DFT results

monoclinic HfO$_{2}$, pair made of interstitial lithium and calcium replacing hafnium, charge 0, spin 1/2, about C1 symmetry, nucleus: Hf with 7 O at 2.04 to 2.24 Å, 3.43 Å from the atom with the most spin by r2SCAN on HSE06 geometries (remark: this charge is never the stable one; the isotropic part lacks core polarization) → isotropic ¹⁷⁷Hf hyperfine coupling a -9.95 MHz, axial ¹⁷⁷Hf hyperfine coupling b (A∥ = a + 2b) 0.32 MHz
HfZrO4 (Pc), La on Hf's site next to La on Zr's site, polar orthorhombic phase, Hf and Zr in alternate (001) planes, charge -1, spin 1/2, about C1 symmetry, nucleus: Hf with 7 O at 2.11 to 2.15 Å, 2.14 Å from the atom with the most spin by HSE06 hybrid DFT (remark: this charge is never the stable one; the defect's images may have set the spin's place; the isotropic part lacks core polarization) → isotropic ¹⁷⁷Hf hyperfine coupling a -15.5 MHz, axial ¹⁷⁷Hf hyperfine coupling b (A∥ = a + 2b) -0.48 MHz